Calculated properties

Within vdW-DF2, WMo2S6 [Cm, monoclinic] (+1.5% biaxial strain in the (001) plane) (remark: doubtful) is found to have a mean electron mass of 0.63 m_e.
La2NiSiO6 [P-1] was studied in PBE, where its energy of formation equals -2.67 eV/atom.
BaCaTi2O6 [P4mm, tetragonal] was studied in HSEsol, where its calculated band gap equals 3.17 eV.
Within PBE, SnGePb4 [P3m1] is found to have a volume of 39.5 Å³/atom.
Within LDA, Ge3Hf3N8 [P-6, hexagonal] is found to have a calculated band gap of 1.52 eV.
CdI2-type HfSe2 was studied in PBE+D3(BJ), where its elastic constant C33 equals 46.47 GPa and its elastic constant C44 equals 14.43 GPa.
Within PET-MAD-S 1.6 (machine-learned potential), YGaN2 [P4/mmm, tetragonal] is found to have an elastic constant C44 of 113.7 GPa.
CaCu2GeSe4 [I-4, tetragonal] was studied in PBEsol (remark: doubtful: the gap is so narrow that the bands may be inverted), where its hole mass (harmonic mean over directions) equals 0.214 m_e.
Within PBEsol, Ti2PtAg [P4/mmm] (remark: doubtful) is found to have a mean Fermi velocity of 3.031 10⁵ m/s.
Within optB88-vdW, AuGaTe2 [P3m1] (+2% biaxial strain in the (0001) plane) (remark: doubtful) is found to have a mean Fermi velocity of 3.585 10⁵ m/s.
Within PET-OMat-S+D3(BJ) (machine-learned potential), Cs6ZnSnTe6 [Cm, monoclinic] (remark: without LO-TO splitting) is found to have a top optical phonon of 191 cm-1.
Within PBE, HfZr3Si2Ge2 [Pm] is found to have a density of states within about 0.2 eV of the Fermi level of 0.231 states/eV per atom.
Within r²SCAN+D3(BJ), SnSiO4 [Cmmm, orthorhombic] (+6.75% shear strain between [001] and [010]) is found to have a mean electron mass of 0.30 m_e.
Al2AsSb [P-4m2, tetragonal] (+1% uniaxial strain along [110]) was studied in HSE06, where its calculated band gap equals 1.40 eV.
AlBN2 [Pmc21, orthorhombic] (+1% uniaxial strain along [100]) was studied in LDA, where its volume equals 7.9 Å³/atom.
MgScGaSnN4 [Pm, monoclinic] (+2.4% biaxial strain in the (100) plane) was studied in PBEsol (remark: doubtful), where its static permittivity equals 12.7.
Within PBE, Ni2Cu3 [C2/m, monoclinic] (-1.2% biaxial strain in the (001) plane) (remark: doubtful) is found to have a density of states within about 0.2 eV of the Fermi level of 0.738 states/eV per atom.
ZrTiO4 [Cmmm, orthorhombic] (+4.5% shear strain between [100] and [010]) was studied in AM05+U, where its energy relative to the unstrained cell equals 3.133 meV/atom and its shear stress equals 1.922 GPa.
Within PBEsol, In2AlGaN4 [Cm, monoclinic] (+0.5% biaxial strain in the (100) plane) is found to have a mean electron mass of 0.11 m_e.
SnGe5N8 [R-3m, rhombohedral] (+2% uniaxial strain along [1-100], other dimensions held) was studied in PBE (remark: doubtful), where its hole mass (harmonic mean over directions) equals 0.837 m_e.
CoPtNi2 [P2/m, monoclinic] was studied in PBE (remark: doubtful: it includes the strain energy of another functional's geometry), where its energy of formation equals 0.00 eV/atom.
Within PBE+D3(BJ), LaOI [P4/nmm, tetragonal] (remark: without LO-TO splitting) is found to have a top optical phonon of 446 cm-1.
MoSeTe [P-3m1, trigonal] (-1.2% biaxial strain in the (0001) plane) was studied in rev-vdW-DF2, where its hole mass (harmonic mean over directions) equals 1.617 m_e, its energy relative to the unstrained cell equals 3.965 meV/atom and its mean in-plane stress, positive in tension equals -2.245 GPa.
Within WC, half-Heusler ErAuSn is found to have a net moment of 0.88 μB/atom.